First-principles data

DFT-HSE06 predicts that a freestanding sheet of ordered Hf$_{0.5}$Ti$_{0.5}$S$_{2}$ has a calculated band gap of 1.3 eV.

MS2 gives Bi$_{2}$Pb$_{2}$Te$_{5}$ (space group P$\bar{3}$m1, No. 164) a calculated band gap of 0.0 eV.

PBE+D3(BJ) predicts that Al$_{2}$GaIn$_{3}$N$_{6}$ (space group Cm, No. 8) has a calculated band gap of 0.8 eV.

DFT-PBEsol gives Ti$_{3}$P$_{2}$S$_{3}$ (space group P$\bar{6}$2m, No. 189) (-1.5% biaxial strain in the (0001) plane) a calculated band gap of 0.0 eV.